At the r2SCAN level, the (100) surface of Ba2RhTaO6 [P4/mmm] shows an E_surf of 1.19 J/m2.
At the r2SCAN level, the (110) surface plane of famatinite Cu3S4Sb shows an E_surf of 0.34 J/m2.
According to r2SCAN+rVV10, the (010) surface of NaPaO3 [Pnma] has an E_surf of 1.28 J/m2.
According to r2SCAN, the (011) surface plane of GePdPt [Pnma, #62] has an E_surf of 1.03 J/m2.